First-principles data

HSE06+D3(BJ) predicts that C10H4N4S4 (P21/c) has an electron effective mass of 3.03 m₀. mBEEF gives AuAg7Ca2P4 (Pm, No. 6) a density of states within about 0.4 eV of the Fermi energy of 0.148 states/eV per atom. DFT (PBEsol) gives PrAgAl3 (I4mm) (-0.75% biaxial strain in the (100) plane) a density of states within about 0.2 eV of the Fermi energy of 1.782 states/eV per atom, a spin polarisation of the electronic states near the Fermi level of 82.11 %, a maximum spin magnetic moment on a single atom of 2.083 μB, a strain energy of 1.064 meV per atom and a mean in-plane stress σ∥ (positive = tensile) of -1.104 GPa. AM05 predicts that Fe3Ir4Si (I4/mmm) (remark: doubtful: it includes the strain energy of another functional's geometry) has an E_form of -0.18 eV per atom. DFT (PBEsol) gives HgAgCr4Se8 (F-43m, No. 216) (spins up-up-down-down) an average nearest-neighbor distance of 2.508 Å. HSE06 hybrid DFT predicts that TiCaCl5 (C2/c, No. 15) has a computed VBM–CBM gap of 2.78 eV. PET-MAD-S 1.6 (machine-learned potential) predicts that TiTaSi2 (R-3m, No. 166) has a C44 of 113.0 GPa, a VRH Poisson's ratio of 0.327, a vL (polycrystal) of 5.433 km/s, a polycrystalline transverse sound velocity of 2.756 km/s and a θD^el of 361.4 K. AM05 predicts that PdHfAs (P-62m, No. 189) has a computed VBM–CBM gap of 0.00 eV. DFT (PBEsol) gives LiBa2O2F (R-3m, No. 166) an electron effective mass of 0.53 m₀. DFT (PBEsol) gives an ultrathin sheet of ordered SnSe0.5Te0.5 a directional harmonic mean hole mass ⟨1/mh*⟩⁻¹ of 0.085 m₀. DFT-LDA predicts that AlCuZr4 (P4/mmm, No. 123) has a density of states within about 0.2 eV of the Fermi energy of 0.839 states/eV per atom. PET-OMat-S (machine-learned potential) gives MoTi6Sb2 (P-62m, No. 189) a cell volume per atom of 18.2 Å³/atom. PET-OMAD-S (machine-learned potential) gives PdAg2Se (Cmcm) (-0.75% biaxial strain in the (001) plane) a strain energy of 0.774 meV per atom and a mean in-plane stress σ∥ (positive = tensile) of -0.931 GPa. HSEsol predicts that Ti2Mo5Co (Pmmm) (+3% uniaxial strain along [100], other dimensions held) has a computed VBM–CBM gap of 0.00 eV. optPBE-vdW predicts that BaAu4Se3 (Cmcm) (remark: doubtful: it includes the strain energy of another functional's geometry) has an E_form of -0.45 eV per atom. rVV10 gives P2TeS8 (C2/m, No. 12) (remark: doubtful: it relaxed to a cell whose proportions differ from the given one's by over 8%) a cell volume per atom of 25.7 Å³/atom.